According to r2SCAN+rVV10, one He atom in organosilicate glass (SiCOH) with two methyl groups to three Si (modelled as Si27C18O45H54) (at one cell's lowest site, centred 2.35 Å from the nearest atom of the undisturbed glass, closest contact He to H 2.47 Å, at rest) (remark: the glass is a bond-switching model) has a harmonic wavenumber ν̃ of the highest-frequency guest mode in a rigid glass matrix of 140 cm⁻¹, a 2nd highest harmonic frequency from the guest-only partial Hessian of 100 cm⁻¹ and a harmonic vibrational frequency of the guest's 3rd highest mode with the glass atoms frozen of 60 cm⁻¹.
At the r2SCAN+rVV10 level, one NH3 molecule in amorphous SiO₂ (OH/Si = 1/6, modeled as Si₃₆O₇₅H₆) (at the transition state in the bottleneck of one simulation cell, within a ring of 10 Si and 10 O, centered 2.37 Å from the nearest atom of the unperturbed glass, shortest contact H···O 1.88 Å) (remark: the glass is a bond-switching model; a lower path may be missing) shows a 7th highest harmonic normal-mode frequency of the gas species with the glass network fixed of 460 cm⁻¹, a 8th highest harmonic normal-mode frequency of the gas species with the glass network fixed of 340 cm⁻¹, a 9th highest harmonic normal-mode frequency of the gas species with the glass network fixed of 310 cm⁻¹, a 10th highest harmonic normal-mode frequency of the gas species with the glass network fixed of 240 cm⁻¹ and a 11th highest harmonic normal-mode frequency of the gas species with the glass network fixed of 190 cm⁻¹.
At the r2SCAN+rVV10 level, one NO molecule in hydrogenated amorphous carbon with 36 atomic percent hydrogen (simulated as C₉₆H₅₄) (transition structure at the limiting constriction of one cell, ring size 26 (all C), centered 1.38 Å from the closest atom of the pristine network, guest–host d_min = 1.56 Å for N···H) (remark: the glass is a bond-switching model; the search can miss sites where the gas takes an electron or reacts; the barrier is only a lower bound for its path) shows a harmonic wavenumber ν̃ of the highest-frequency guest mode in a rigid glass matrix of 1780 cm⁻¹, a 2nd highest harmonic frequency from the guest-only partial Hessian of 450 cm⁻¹, a harmonic vibrational frequency of the guest's 3rd highest mode with the glass atoms frozen of 330 cm⁻¹, a 4th highest harmonic normal-mode frequency of the gas species with the glass network fixed of 230 cm⁻¹ and a 5th highest harmonic normal-mode frequency of the gas species with the glass network fixed of 210 cm⁻¹.
At the r2SCAN+rVV10 level, one He atom in amorphous Ta2O5 (at one cell's bottleneck, in a ring of 5 Ta and 5 O atoms, centred 1.88 Å from the nearest atom of the undisturbed glass, closest contact He to O 2.15 Å, at the transition state) (remark: a learned potential made the glass) shows a harmonic wavenumber ν̃ of the highest-frequency guest mode in a rigid glass matrix of 670 cm⁻¹ and a 2nd highest harmonic frequency from the guest-only partial Hessian of 340 cm⁻¹.
At the r2SCAN+rVV10 level, one HF molecule in hydrogenated a-SiCN containing 39 atom % H (Si₃₆N₂₂C₂₈H₅₄ supercell) (static structure, most stable location in one simulation box, center-to-nearest-atom distance in undisturbed glass: 1.75 Å, shortest contact: H···N 1.49 Å) (remark: the glass is a bond-switching model; for the intact gas, which may also react with the glass) shows a harmonic wavenumber ν̃ of the highest-frequency guest mode in a rigid glass matrix of 2220 cm⁻¹, a 2nd highest harmonic frequency from the guest-only partial Hessian of 1150 cm⁻¹, a harmonic vibrational frequency of the guest's 3rd highest mode with the glass atoms frozen of 1040 cm⁻¹, a 4th highest harmonic normal-mode frequency of the gas species with the glass network fixed of 290 cm⁻¹, a 5th highest harmonic normal-mode frequency of the gas species with the glass network fixed of 170 cm⁻¹ and a 6th highest harmonic normal-mode frequency of the gas species with the glass network fixed of 70 cm⁻¹.
According to r2SCAN+rVV10, one NH3 molecule in Si₄₀C₄₄H₆₀ model of a-SiC:H at 42 at% H (static, min.-energy site, 1 cell, d(center–nearest atom) = 2.28 Å in pristine glass, min. contact d(H···H) = 1.97 Å) (remark: the glass is a bond-switching model) has a harmonic wavenumber ν̃ of the highest-frequency guest mode in a rigid glass matrix of 3560 cm⁻¹, a 2nd highest harmonic frequency from the guest-only partial Hessian of 3510 cm⁻¹, a harmonic vibrational frequency of the guest's 3rd highest mode with the glass atoms frozen of 3400 cm⁻¹, a 4th highest harmonic normal-mode frequency of the gas species with the glass network fixed of 1630 cm⁻¹, a 5th highest harmonic normal-mode frequency of the gas species with the glass network fixed of 1630 cm⁻¹ and a 6th highest harmonic normal-mode frequency of the gas species with the glass network fixed of 1120 cm⁻¹.
At the r2SCAN+rVV10 level, one H2 molecule in amorphous SiOₓ with x = 1.5 (modelled as Si44O66) (at one cell's lowest site, centred 3.02 Å from the nearest atom of the undisturbed glass, closest contact H to O 2.67 Å, at rest) (remark: the glass is a bond-switching model) shows a harmonic wavenumber ν̃ of the highest-frequency guest mode in a rigid glass matrix of 4340 cm⁻¹, a 2nd highest harmonic frequency from the guest-only partial Hessian of 300 cm⁻¹, a harmonic vibrational frequency of the guest's 3rd highest mode with the glass atoms frozen of 220 cm⁻¹, a 4th highest harmonic normal-mode frequency of the gas species with the glass network fixed of 190 cm⁻¹ and a 5th highest harmonic normal-mode frequency of the gas species with the glass network fixed of 140 cm⁻¹.
According to r2SCAN+rVV10, one H2 molecule in fluorinated silica glass (SiOF) at 7 at.% F (simulated as Si₃₆F₈O₆₈) (static structure, most stable location in one simulation box, center-to-nearest-atom distance in undisturbed glass: 3.13 Å, shortest contact: H···O 2.92 Å) (remark: the glass is a bond-switching model) has a harmonic wavenumber ν̃ of the highest-frequency guest mode in a rigid glass matrix of 4350 cm⁻¹, a 2nd highest harmonic frequency from the guest-only partial Hessian of 230 cm⁻¹, a harmonic vibrational frequency of the guest's 3rd highest mode with the glass atoms frozen of 170 cm⁻¹ and a 4th highest harmonic normal-mode frequency of the gas species with the glass network fixed of 150 cm⁻¹.
According to r2SCAN+rVV10, one CH4 molecule in hydrogenated amorphous silicon nitride (SiN:H) with 20% H (modelled as Si44N62H26) (at one cell's bottleneck, in a ring of 9 Si and 9 N atoms, centred 1.72 Å from the nearest atom of the undisturbed glass, closest contact H to H 1.74 Å, at the transition state) (remark: the glass is a bond-switching model) has a harmonic wavenumber ν̃ of the highest-frequency guest mode in a rigid glass matrix of 3230 cm⁻¹, a 2nd highest harmonic frequency from the guest-only partial Hessian of 3190 cm⁻¹, a harmonic vibrational frequency of the guest's 3rd highest mode with the glass atoms frozen of 3140 cm⁻¹, a 4th highest harmonic normal-mode frequency of the gas species with the glass network fixed of 3030 cm⁻¹, a 5th highest harmonic normal-mode frequency of the gas species with the glass network fixed of 1570 cm⁻¹ and a 6th highest harmonic normal-mode frequency of the gas species with the glass network fixed of 1560 cm⁻¹.
According to r2SCAN+rVV10, one Xe atom in organosilica glass (SiCOH) with equimolar CH3 and Si (model composition Si₂₂C₂₂O₃₃H₆₆) (static structure, most stable location in one simulation box, center-to-nearest-atom distance in undisturbed glass: 2.01 Å, shortest contact: Xe···H 2.94 Å) (remark: the glass is a bond-switching model) has a harmonic wavenumber ν̃ of the highest-frequency guest mode in a rigid glass matrix of 60 cm⁻¹, a 2nd highest harmonic frequency from the guest-only partial Hessian of 50 cm⁻¹ and a harmonic vibrational frequency of the guest's 3rd highest mode with the glass atoms frozen of 30 cm⁻¹.
According to r2SCAN+rVV10, one Ne atom in ZrO₂ in non-crystalline form (static structure, most stable location in one simulation box, center-to-nearest-atom distance in undisturbed glass: 2.18 Å, shortest contact: Ne···O 2.39 Å) (remark: a learned potential made the glass) has a harmonic wavenumber ν̃ of the highest-frequency guest mode in a rigid glass matrix of 300 cm⁻¹, a 2nd highest harmonic frequency from the guest-only partial Hessian of 210 cm⁻¹ and a harmonic vibrational frequency of the guest's 3rd highest mode with the glass atoms frozen of 100 cm⁻¹.
According to r2SCAN+rVV10, one N2 molecule in amorphous Al2SiO5 (at one cell's bottleneck, in a ring of 4 Al, 2 Si and 6 O atoms, centred 1.57 Å from the nearest atom of the undisturbed glass, closest contact N to O 2.40 Å, at the transition state) (remark: a learned potential made the glass; bonds of the glass change; a lower path may be missing) has a harmonic wavenumber ν̃ of the highest-frequency guest mode in a rigid glass matrix of 2410 cm⁻¹, a 2nd highest harmonic frequency from the guest-only partial Hessian of 350 cm⁻¹, a harmonic vibrational frequency of the guest's 3rd highest mode with the glass atoms frozen of 290 cm⁻¹, a 4th highest harmonic normal-mode frequency of the gas species with the glass network fixed of 280 cm⁻¹ and a 5th highest harmonic normal-mode frequency of the gas species with the glass network fixed of 210 cm⁻¹.
According to r2SCAN+rVV10, one CO2 molecule in a-SiOCN containing 11 at.% H (Si₄₀O₄₀N₁₈C₁₀H₁₄ cell) (static structure, most stable location in one simulation box, center-to-nearest-atom distance in undisturbed glass: 2.85 Å, shortest contact: O···H 2.18 Å) (remark: the glass is a bond-switching model; for the intact gas, which may also react with the glass) has a harmonic wavenumber ν̃ of the highest-frequency guest mode in a rigid glass matrix of 2410 cm⁻¹, a 2nd highest harmonic frequency from the guest-only partial Hessian of 1360 cm⁻¹, a harmonic vibrational frequency of the guest's 3rd highest mode with the glass atoms frozen of 630 cm⁻¹, a 4th highest harmonic normal-mode frequency of the gas species with the glass network fixed of 620 cm⁻¹, a 5th highest harmonic normal-mode frequency of the gas species with the glass network fixed of 150 cm⁻¹ and a 6th highest harmonic normal-mode frequency of the gas species with the glass network fixed of 110 cm⁻¹.
At the r2SCAN+rVV10 level, one He atom in densified amorphous SiO2 (at one cell's lowest site, centred 3.02 Å from the nearest atom of the undisturbed glass, closest contact He to O 3.03 Å, at rest) (remark: the glass is a bond-switching model) shows a harmonic wavenumber ν̃ of the highest-frequency guest mode in a rigid glass matrix of 110 cm⁻¹, a 2nd highest harmonic frequency from the guest-only partial Hessian of 70 cm⁻¹ and a harmonic vibrational frequency of the guest's 3rd highest mode with the glass atoms frozen of 60 cm⁻¹.
According to r2SCAN+rVV10, one H2O molecule in HfSiO₄ in non-crystalline form (at the saddle point of the bottleneck found in one amorphous cell, encircled by 2 Hf, 5 Si and 7 O atoms, centered 1.46 Å from the closest unperturbed network atom, H and O making the closest contact at 1.60 Å) (remark: a learned potential made the glass; for the intact gas, which may also react with the glass; a lower path may be missing) has a 7th highest harmonic normal-mode frequency of the gas species with the glass network fixed of 360 cm⁻¹ and a 8th highest harmonic normal-mode frequency of the gas species with the glass network fixed of 300 cm⁻¹.
According to r2SCAN+rVV10, one Kr atom in amorphous organosilicate dielectric (SiCOH) with a CH₂ bridge fraction of 0.25 (model composition Si₃₂C₁₆O₄₈H₃₂) (saddle point at one cell's bottleneck, ring of 8 Si + 2 C + 6 O, center 1.7 Å from the closest atom of the pristine glass, closest contact d(Kr–H) = 2.77 Å) (remark: the glass is a bond-switching model) has a harmonic wavenumber ν̃ of the highest-frequency guest mode in a rigid glass matrix of 150 cm⁻¹ and a 2nd highest harmonic frequency from the guest-only partial Hessian of 80 cm⁻¹.